Simulation summary

PBEsol predicts that BaVO3 (space group P21/m) has a G_VRH of 32.51 GPa, a Hill Young's modulus EH of 85.64 GPa, a maximum local spin moment of 0.767 μ_B, a νH of 0.317, an aggregate compressional wave velocity VP of 5.079 km/s and a vt (polycrystal) of 2.629 km/s.
PBEsol predicts that In3AlP3As (space group P3m1) (-0.75% biaxial strain in the (0001) plane) has a V/N of 24.5 Å³/atom.
SevenNet-l3i5 (machine-learned potential) gives Ru₄Au₅ (space group I4/mmm) a G_VRH of 27.90 GPa, a Hill Young's modulus EH of 79.14 GPa, a second-order elastic constant C11 of 180.9 GPa, a second-order elastic constant C12 of 143.1 GPa, a second-order elastic constant C13 of 149.1 GPa and a second-order elastic constant C33 of 218.0 GPa.
r2SCAN+rVV10 predicts that FeI3 (space group R-3) has an E_f of -0.59 eV per atom.